Simulation summary

crystal & system & functional & remark & result \\
\hline
hydroxylated monoclinic ZrO2(-111), with 4.5 bridging OH per nm² & C atom (in C6H17N2OZr; bonded to 3 H and C; one of 2 alike) of the adsorbed product of the step O-Zr(NEtMe)3* + H2O → O-Zr(NEtMe)2(OH)* + HNEtMe (earlier: Zr(NEtMe)4 binds at O-H and loses NEtMe as HNEtMe), coverage 0.75 per nm² & HSE06 ΔSCF on r2SCAN+rVV10 geometries & its lab check passed, but had no case like this; the product may have lower forms & C 1s BE (vs. E$_{vac}$ of the adsorbate-free surface, one-point calibration to experiment) 289.78 eV \\
Mo(110), with half a layer of O in threefold hollows (2×1) & C atom (bonded to O and Ru, and to 2 Mo of the surface) of intact adsorbed tricarbonyl(2,3-dimethylbutadiene)ruthenium, coverage 0.89 per nm² & r2SCAN ΔSCF on r2SCAN+rVV10 geometries & its lab check passed, but had no case like this; at best metastable, as a reacted form is lower & E$_B$(C 1s) (E$_F$ = 0, calibrated to one experimental line) 284.68 eV \\
pristine p(2×2)-reconstructed Si(100) with buckled dimers & C atom (bonded to 3 H and Si; one of 3 alike) of intact adsorbed SiMe3(NMe2), coverage 0.85 per nm² & HSE06 ΔSCF on r2SCAN+rVV10 geometries & its lab check passed, but had no case like this & C 1s BE (vs. E$_{vac}$ of the adsorbate-free surface, one-point calibration to experiment) 289.68 eV \\
pristine InP (110) facet & C atom (bonded to 3 H and O) of intact adsorbed MeOH, coverage 0.68 per nm² & HSE06 ΔSCF on r2SCAN+rVV10 geometries & its lab check passed, but had no case like this & C 1s BE (vs. E$_{vac}$ of the adsorbate-free surface, one-point calibration to experiment) 291.70 eV \\